crystal	theory	remark	result
glassy Ti0.51Al0.27Nb0.22O1.975	r2SCAN+rVV10	a learned potential made the glass	mass density (ρ) 4.023 g/cm^3; Young's modulus E 122 GPa; mean coordination of the cations 5.41; bond length averaged over all bonds 1.921 Å; formation energy relative to the pure elements -3.16 eV/atom
a-Zr0.62B0.38	r2SCAN meta-GGA	a learned potential made the glass	mass density (ρ) 6.082 g/cm^3; mean coordination number 11.2; bond length averaged over all bonds 2.839 Å; formation energy relative to the pure elements -0.316 eV/atom